First-principles data

## (101)-oriented Tl2SeBr6 surface (I4/m), film thickness 5.9 Å
HSE06 hybrid DFT results
mean distance to the nearest neighbour: 2.739 Å
distance between the film's outermost nuclei: 3.036 Å
shortest distance between two atoms: 2.570 Å

## HfRuNiZn (Pmmm), Co substituting for Ni, 1 in 8
DFT-LDA results
density of states within about 0.4 eV of the Fermi level: 0.305 states/eV per atom

## In5GaTeSe5 (Cm)
r²SCAN+D3(BJ) results
hole mass (harmonic mean over directions): 0.226 m_e

## Nb3Au2 (I4/mmm), Mo_Au, 1 out of 10
r2SCAN meta-GGA results
density of states within about 0.4 eV of the Fermi level: 0.701 states/eV per atom

## (001)-oriented Ca4PtAu surface (C2/c), film thickness 5.5 Å
r2SCAN meta-GGA results
density of states within about 0.2 eV of the Fermi level: 0.635 states/eV per atom

## ordered Hf0.25Zr0.75Bi (Pmmn), Sc_Hf, 1 out of 4
HSE06 hybrid DFT results
density of states within about 0.4 eV of the Fermi level: 0.466 states/eV per atom

## Ti2ZrMoC4 (R3m), Sc_Zr, 1 out of 4
AM05 results
density of states within about 0.4 eV of the Fermi level: 0.277 states/eV per atom

## ordered MoSe0.5Te1.5 (P1), P_Se (site 1 of 2), 1 out of 4
AK13 results
computed widest gap near the Fermi level: 0.375 eV
computed gap between filled and empty levels: 0.000 eV

## TiHfZr7 (P-6m2)
r2SCAN meta-GGA results
volume: 22 Å³ per atom

## RbKAu2S2 (Amm2), P substituting for S (6-fold site), 1 in 8
DFT (PBEsol) results
net spin moment of the cell: 1 μB
largest spin moment on one atom: 0.299 μB

## Ta2PdAl3 (P6_3/mmc)
DFT (PBEsol) results
bulk modulus: 179 GPa

## MnRhP (P-62m)
PBEsol+DMFT results
largest lasting moment of a d shell in the paramagnet: 3.287 μB
largest instantaneous moment of a d shell: 3.490 μB

## Bi3Sb2Te2 (C2/m), (100) surface, 7.2 Å film
r2SCAN meta-GGA results
density of states within about 0.2 eV of the Fermi level: 0.564 states/eV per atom

## linzhiite (FeSi2), Ti_Si, 1 out of 16
DFT (PBEsol) results
substitution energy: 0.3 eV

## ordered Mg0.4Cd0.2Zn0.4O (R-3m), Cd_Mg^0, 40-atom supercell
DFT-LDA results
computed widest gap near the Fermi level: 0.913 eV
computed gap between filled and empty levels: 0.913 eV

## Au8Al (C2/m), neutral Au vacancy (site 1 of 3), 27-atom cell
r2SCAN meta-GGA results
density of states within about 0.4 eV of the Fermi level: 0.299 states/eV per atom